DFT results

crystal  space group  functional  reflectance (450 nm) [%]  reflectance (550 nm) [%]  reflectance (633 nm) [%]  reflectance (650 nm) [%]
Pt4Cu5Ag  Pmmm  r²SCAN  55  61  63  63
CZnZr3  Cmmm  r²SCAN  45  49  53  53
Ba3O7Ru2  I4/mmm  r²SCAN  22  16  11  10
Al3Ba2SnZn4  P-4m2  r²SCAN  58  53  57  57
CoNiV2  P4/mmm  r²SCAN  59  62  61  61
AlGa2Ge2PdSc3  Amm2  r²SCAN  52  51  52  52
AgBa2Pd2  Immm  r²SCAN  44  44  46  45
Cu2ScSi3  C2/m  r²SCAN  56  55  56  56